clean (001) face of HfO2 in the monoclinic phase, F atom (bonded to Xe, and to Hf of the surface) of intact adsorbed XeF2, coverage 0.95 × 10¹⁴ cm⁻² by PBEsol ΔSCF on r2SCAN+rVV10 geometries (remark: not checked against measurements; the surface is metastable, as it has a lower form; at best metastable, as a reacted form is lower; less sure, as electrons probably drifted into a level that the hole pulls down) → F 1s binding energy minus that of F bonded to Xe in gaseous XeF2 -0.37 eV
am-Al2O3 with a surface OH concentration of 7.2 per nm², F atom (in F5W; bonded to W; accepting 2 H bonds from O; one of 4 alike) of the adsorbed product of the step O-H* + WF6 → O-WF5* + HF, coverage 0.90 × 10¹⁴ cm⁻² by r2SCAN ΔSCF on r2SCAN+rVV10 geometries (remark: not checked against measurements; one small patch, and a learned potential made the glass; the surface is metastable, as it has a lower form; the product may have lower forms) → F 1s binding energy minus that of F bonded to W in gaseous WF6 -2.43 eV, initial-state contribution to the fluorine 1s chemical shift from fluorine bonded to tungsten in WF6 vapour -1.57 eV, F 1s core-level shift minus its initial-state part, relative to F bonded to W in gas-phase WF6 -0.86 eV